TlCeMo2O8 (P-3m1)
functional: r2SCAN+U shifted to the HSE06 gap
refractive index extrapolated to infinite wavelength: 1.83
ε∞: 3.34
real part of the complex refractive index at 589 nm: 1.86
static electronic birefringence: 0.045
optical birefringence at 589 nm: 0.046
Abbe value: 33

AsNa₃Sb₂Sr₃ (P6̄2m, #189)
functional: r2SCAN+rVV10 shifted to the HSE06 gap
calculated absorption edge offset above Eg: 0.03 eV
lowest photon energy with direct absorption coefficient α_dir ≥ 10 μm⁻¹: 2.26 eV
absorption coefficient at 589 nm from direct transitions: 6.1 per μm
ideal PCE at 0.5 μm absorber thickness (direct transitions only): 27.7 %

Sr3In9Sn2 (Immm)
functional: r²SCAN
volume-normalised absorption cross-section of a small spherical particle in water over 400–700 nm: 12 μm²/μm³
volume-normalised absorption cross-section of a small spherical particle in water over 700–1350 nm: 4.0 μm²/μm³

La₃Ni₂Pt₇ (R3̄m, #166)
functional: r²SCAN
calculated electronic band gap: 0.00 eV

AlInSr (Ima2, #46)
functional: r²SCAN
occupation n_5s per In atom: 1.2
occupied In 5s band center relative to the Fermi level: -6.08 eV
occupation n_5p per In atom: 2.5
occupied In 5p band center relative to the Fermi level: -2.55 eV
occupation n_3p per Al atom: 2.5
occupied Al 3p band center relative to the Fermi level: -2.55 eV

Nb₃NiSi₃ (C2/m, #12)
functional: r²SCAN
Fermi-level DOS projected onto Nb 4d orbitals (per eV per Nb atom): 0.86
Fermi-level DOS projected onto Ni 3d orbitals (per eV per Ni atom): 0.33
Fermi-level DOS projected onto Si 3p orbitals (per eV per Si atom): 0.10

CuHo₂O₅Sr (Pnma, #62)
functional: r2SCAN+U
largest local spin moment inside an atomic sphere, neglecting 4f moments: 0.66 Bohr magnetons
energy by which the best altermagnetic configuration is favored over the best non-altermagnetic one: -1.7 meV per magnetic atom

C₂InMn₄Zn (P6̄m2, #187)
functional: r²SCAN
average Bader volume per Mn atom: 10.4 Å^3
average Bader volume per Zn atom: 16.5 Å^3
average Bader volume per In atom: 19.8 Å^3
average Bader volume per C atom: 9.8 Å^3

Ca₃Ni₆Zn₂ (Im3̄m, #229)
functional: r²SCAN
mean atomic volume: 15.7 Å3/atom

NiC4N6 (P42/mnm)
functional: r²SCAN
mean atomic volume: 14.7 Å3/atom

Ba3ErSb3 (C2/c)
functional: HSE
remark: 4f levels left out
calculated electronic band gap: 0.67 eV

GaMgZn₁₁ (C2/m, #12)
functional: r²SCAN
average partial charge on magnesium by Bader partitioning: 1.62 e
average partial charge on zinc by Bader partitioning: -0.12 e
average partial charge on gallium by Bader partitioning: -0.26 e